First-principles data

Q: What does Boltzmann equation in PET-MAD (on a structure that the potential relaxed and DFT didn't) give for GaAlN2 (P-4m2) (temperature: 300)?
A: The phonon mean free path at 50% cumulative lattice thermal conductivity at 300 K (BTE, machine-learning potential) is 169.7 nm.

Task: estimate the Boltzmann equation in PET-OMat (on a structure that the potential relaxed and DFT didn't) result for SrNiCo₂O₆ (P3̄1m, #162) (temperature: 300).
Answer: phonon mean free path at 50% cumulative lattice thermal conductivity at 300 K (BTE, machine-learning potential) 18.1 nm

Task: estimate the Boltzmann equation in PET-OMat (on a structure that the potential relaxed and DFT didn't) result for LiCu₂VS₄ (P4̄2m, #111) (temperature: 300).
Answer: phonon mean free path at 50% cumulative lattice thermal conductivity at 300 K (BTE, machine-learning potential) 19.7 nm

Q: What does Boltzmann equation in PET-MAD (on a structure that the potential relaxed and DFT didn't) give for Ti3Ru2AgSb3 (Imm2) (temperature: 300)?
A: The phonon mean free path at 50% cumulative lattice thermal conductivity at 300 K (BTE, machine-learning potential) is 61.8 nm.

Q: What does Boltzmann equation in PET-MAD (on a structure that the potential relaxed and DFT didn't) give for MgZn2N2 (P-3m1) (temperature: 300, grain: 50)?
A: The phonon mean free path at 50% cumulative lattice thermal conductivity at 300 K (BTE, machine-learning potential) is 12.8 nm and the average lattice thermal conductivity at 300 K for a grain size of 50 nm (BTE, machine-learning potential) is 4.5 W m⁻¹ K⁻¹.

Q: What does Boltzmann equation in PET-MAD (on a structure that the potential relaxed and DFT didn't) give for ordered Hf₀.₅Zr₀.₅BrCl (P6̄m2, #187) (temperature: 300)?
A: The phonon mean free path at 50% cumulative lattice thermal conductivity at 300 K (BTE, machine-learning potential) is 69.5 nm.

Task: estimate the Boltzmann equation in PET-MAD (on a structure that the potential relaxed and DFT didn't) result for MgTi₂O₃ (R3̄m, #166) (temperature: 300).
Answer: phonon mean free path at 50% cumulative lattice thermal conductivity at 300 K (BTE, machine-learning potential) 20.9 nm

Task: estimate the Boltzmann equation in PET-MAD (on a structure that the potential relaxed and DFT didn't) result for Na2CaPbO4 (P2/m) (temperature: 300).
Answer: phonon mean free path at 50% cumulative lattice thermal conductivity at 300 K (BTE, machine-learning potential) 19.1 nm

Task: estimate the Boltzmann equation in PET-MAD (on a structure that the potential relaxed and DFT didn't) result for SrCaGe (Pnma, #62) (temperature: 300).
Answer: phonon mean free path at 50% cumulative lattice thermal conductivity at 300 K (BTE, machine-learning potential) 20.2 nm